[one-shot HSE06 on r2SCAN+rVV10 orbitals and geometries] freestanding (111)-oriented nonpolar Pbcn ZrO2 thin film with a thickness of 2 cation layers, orientation given in the axes of a 5.0 × 5.6 × 5.2 Å cell, both faces clean (remark: this method missed its lab check; the Pbcn crystal isn't quite a minimum; it may have no barrier to the lower form; only metastable; the k-mesh can miss a band edge): mean bulk-based ionization potential (IP) of the top and bottom surfaces = 7.98 eV
[transition-state theory on r2SCAN+rVV10] bare W(110), tetrakis(dimethylamido)hafnium adsorbed on a full inhibitor layer of isopropanol (bound by iPrOH → C3H7O* + ½ H2; 4.0 per nm²), 1.48 nm² cell (remark: not checked against measurements; with estimated vibrations): log10 k_des (k_des in s⁻¹) for desorption of the intact molecule at 150 °C = 11.6
[ωB97M-V//ωB97X-D3(BJ)] gaseous Co(SiCl3)⁻, quartet, anion of: (trichlorosilyl)cobalt (remark: the doublet is spin-contaminated, so the true gap may differ much; a ground state's spin is unsure): electronic energy of the doublet relative to the quartet = -0.09 eV
[r2SCAN+rVV10] Si(110) slab with H atoms on the remaining surface sites, band of the wag of AsH2 bonded to Si (one mode per cell) at the reacting site after the step AsH3(g) → AsH2* + H* (at two bonded surface atoms (bare Si and bare Si)), in-plane cell area of 1.3 nm² (remark: the product may have lower forms): harmonic vibrational frequency = 579 cm^-1
[RPBE on rescaled r2SCAN geometries] Mo in Im-3m, free-standing 3 nm thick (111) film, 33 atomic layers: DOS at E_F = 0.726 states/(eV atom)
[HSE06 on r2SCAN geometries] amorphous multicomponent oxide with In, Ga and Zn cations in a mole ratio of 3:2:1, O atom (bonded to 3 In and 1 Zn; 3.95 Å from the defect) at interstitial H (charge -1; as a hydroxyl; nearest metals Zn at 2.3 Å, In at 2.5 Å, Ga at 2.6 Å, In at 2.8 Å and In at 3.4 Å) (remark: such values missed their lab check; a learned potential made the glass; it may ionize in a larger cell; metals trap two of the electrons, and in HSE06 such forms are almost never as stable as charge +1): ¹⁷O QCC (C_Q) = -2.03 MHz
[DD-PBE0 on HSE06 geometries] 4H-SiC in No. 186, tungsten-for-silicon substitution (WSi), 4H polytype, charge +1, spin 1/2, on the quasi-cubic site of Si, about Cs symmetry, nucleus: Si with 4 C at 1.87 to 1.91 Å, 3.06 Å from the atom with the most spin, mean of 2 alike: Voronoi atomic spin population ρ = 0.007 electrons
[optB88-vdW//rev-vdW-DF2] the reaction Rh(EtCp)* → Rh(cyclo[C(CHCH3)CHCHCHCH])* + H* on Rh(211) (remark: the same calculation in rev-vdW-DF2 missed its lab check): barrier height from the adsorbed reactant to the transition state = 0.65 eV
[DD-PBE0] V_O defect in amorphous InGaZnO4 generated with a cooling rate of 270 K/ps, Fermi level at the conduction band edge, relative to ½O2 (remark: a learned potential made the glass; not checked against measurements; some of its traps are shallow in r2SCAN, and may ionise in a larger cell): standard deviation of the site-dependent formation energy for the charge state q = 0 = 0.46 eV
[r²SCAN] amorphous indium zinc oxide with an atomic In:Zn ratio of 1:5, O atom (bonded to 2 In and 2 Zn; 3.03 Å from the defect) at an O vacancy holding one H (charge +1; as H on metal; the missing O was bonded to 3 In; nearest metals In at 2.1 Å, In at 2.2 Å, In at 2.9 Å, In at 3.5 Å and Zn at 3.6 Å) (remark: such values missed their lab check; a learned potential made the glass): ¹⁷O QCC (C_Q) = -0.74 MHz, quadrupolar asymmetry = 0.88
[PBEsol ΔSCF on r2SCAN+rVV10 geometries] pristine (0001) facet of α-phase Al2O3, C atom (bonded to 2 H, N and C; one of 4 alike) of intact adsorbed SiH2(NEt2)2, areal coverage of 0.73 per square nanometer (remark: not checked against measurements; partly dissociated, with a bond stretched by over 18%): core-level C 1s binding-energy shift (relative to C bonded to 2 H, N and C in gaseous SiH2(NEt2)2) = -0.59 eV
[transition-state theory on optB88-vdW//r2SCAN+rVV10 (no better than guessing on published processes)] bare Mo(110) versus amorphous SiO2 with 4.1 OH per nm², initial uptake of (ethylcyclopentadienyl)(pyrrolyl)ruthenium with no inhibitor, precursor at 10 Pa (remark: r2SCAN+rVV10 missed its lab check on sticking probabilities; first steps on ideal surfaces, not a film's selectivity; one patch of a glass that a learned potential made; the limits are for a further step that takes 1 s or no time; the slab has a lower form; this approach missed its lab check on selectivity; uptake on Mo(110) may be too high; uptake on SiO2 is rough): lower limit of the common logarithm of the Mo(110)-to-SiO2 uptake-rate ratio at 250 °C = 0.0, orders of magnitude by which uptake on Mo(110) is faster than on SiO2 at 250 °C, upper limit = 2.4
[r2SCAN+rVV10] H2S-covered zinc-blende ZnS(110) (one molecule per topmost Zn, degree of dissociation into SH and H equal to 1/3), band of the S-H stretch of SH bonded to three Zn (2 modes per cell), in-plane cell area of 1.2 nm²: average length of the stretching bonds = 1.350 Å, bond-projected interatomic force constant in Cartesian coordinates = 23.5 eV/Å²
[LAK on r2SCAN geometries] amorphous gallium zinc oxide with an atomic Ga:Zn ratio of 5:1, Ga atom (neighbours O at 1.78, 1.84, 1.90 and 1.91 Å; nearest metal Ga at 2.92 Å; 4.43 Å from the defect) at an O vacancy (charge +1; the missing O was bonded to 3 Ga; nearest metals Ga at 1.5 Å, Ga at 1.9 Å, Ga at 2.2 Å, Ga at 3.2 Å and Ga at 3.6 Å) (remark: a learned potential made the glass; this form is never the stable one in HSE06): integrated s spin density within the atom's PAW sphere = 0.001 electrons, p-orbital spin population in the atom's PAW sphere = 0.002 electrons, d-projected spin population within the atomic PAW sphere = 0.001 electrons
[ωB97M-V//r2SCAN+rVV10] (100) facet of HfF4, reaction Hf(acac)3* + F* + Sn(acac)2(g) → Hf(acac)4* + SnF(acac)(g) at a top Hf atom (originally bonded to 6 F), surface area of 1.52 nm² per cell (remark: not checked against measurements; a state may be metastable; crowded by its periodic images): reaction energy ΔE for taking up the ligand = 0.53 eV
[harmonic transition-state theory on r2SCAN+rVV10//rev-vdW-DF2] MoO2(NH2)Br* → MoO2(NH)Br* + H* on the Mo/N-terminated β-Mo2N(001) surface (remark: the same calculation in rev-vdW-DF2 missed its lab check on barriers; the program warned about an electronic state): log10 of the site-normalized backward rate constant in s⁻¹ at unit coverages, 300 °C = 2.5
[ωB97X-D3(BJ) (ωB97X-V for some structures)] gas-phase oxidative addition Ru(cymene) + HCl → RuH(cymene)Cl, cymene: p-cymene: ΔS_rxn at 298 K and 1 bar = -160.1 J/(mol K), ZPE contribution to the enthalpy of reaction = 13.6 kJ/mol
[r²SCAN] copper at the coincidence-lattice interface of rhodium (111) with the (0001) face of β-phase Si3N4, solute coverage 1 atom per 1.56 nm², 25:3 coincidence cell, 30° rotation, Si3N4 strained 2% and 2% (remark: not checked against measurements; an idealized interface, with no sites tried inside the Si3N4; the host has moments that may be an artifact; may not be fully relaxed): fracture-surface segregation energy of a solute in Rh, from a bulk substitutional site to the Rh fracture surface, negative if bound = -0.33 eV
[ωB97X-D3(BJ)] gaseous Zn(NMe2)2⁻, doublet, anion of: bis(dimethylamido)zinc (remark: the ion is at best metastable): center-to-ligand Zn-N separation = 1.937 Å, N–Zn–N angle = 116 °
[r2SCAN+rVV10] polar orthorhombic (Pca21) HfO2 with Y on 6.25% of the cation sites, Ti on 3.12% of the cation sites and compensating vacancies on 1.56% of the O sites, stress-free, one quasi-random Hf29Y2TiO63 cell, uniform polarization reversal through the tetragonal structure (remark: not checked against measurements; the tetragonal structure is distorted): ferroelectric switching barrier = 49.7 meV per formula unit, energy of the switched state relative to the initial state, with the dopant sites unchanged = 1.8 meV per formula unit, half the switched polarization along c = 49.1 μC/cm²
[transition-state theory on optB88-vdW//r2SCAN+rVV10] amorphous Si3N4 surface with 4.3 NH2 nm⁻² and 4.3 NH nm⁻², reaction N-H* + HfCp(NMe2)3 → N-Hf(C5H5)(NMe2)2* + HNMe2 (HfCp(NMe2)3 = (cyclopentadienyl)tris(dimethylamido)hafnium) at a full inhibitor layer of hexafluoroacetylacetone (enol) (bound by Hhfac + NH2* → C5HO2F6* + NH3; 1.7 per nm²), 1.16 nm² supercell, gas pressure 10 Pa (remark: not checked against measurements; an unconfirmed saddle; its edge-sharing tetrahedra may be unusually reactive; one patch of a glass that a learned potential made; the slab has a lower form; with estimated vibrations): Arrhenius activation energy of the reaction from the adsorbed state at 250 °C = 1.86 eV, log10 of the rate constant from the adsorbed state in s⁻¹ at 250 °C = -6.9, log10 γ (γ = reaction probability per collision) at 250 °C = -21.0
[HSE06] zincite (ZnO), copper-for-zinc substitution next to a zinc-site vacancy (CuZn–VZn), charge 0, spin 3/2, about C1 symmetry, nucleus: Cu with 4 O at 1.82 to 1.94 Å, part of the defect and with the most spin (remark: sensitive to the k-mesh): Voronoi atomic spin population ρ = 0.981 electrons, PAW-sphere s spin population of the atom = -0.007 electrons, p-orbital spin population in the atom's PAW sphere = 0.014 electrons, d-orbital spin population in the atom's PAW sphere = 0.956 electrons
[r²SCAN] amorphous In-Zn oxide (In:Zn = 1:1), O atom (bonded to 1 In and 3 Zn; 3.61 Å from the defect) at an O vacancy (charge 0; the missing O was bonded to 4 In; nearest metals In at 1.9 Å, In at 2.1 Å, In at 2.2 Å, In at 2.4 Å and Zn at 3.5 Å) (remark: such values missed their lab check; a learned potential made the glass; it may ionize in a larger cell; the sign means little, as η is near 1): ¹⁷O QCC (C_Q) = -3.35 MHz, quadrupolar asymmetry = 0.92
[r2SCAN+rVV10] otherwise clean GaN(11-20), reaction OH* → O* + H* (decomposition of an adsorbed fragment; the group's H moves to a surface N atom that is three or more bonds from its site, and its O atom bonds to a surface Ga atom that is two bonds from its site) at two bonded surface atoms (Ga-OH and N-H), 1.14 nm² cell (remark: charges from the smooth valence density): Bader charge on the reacting N atom in the transition state = -1.55 e, Bader charge on the reacting Ga atom in the transition state = 1.61 e, Bader charge on the reacting O atom in the transition state = -1.23 e, Bader charge on the reacting H atom in the transition state = 0.55 e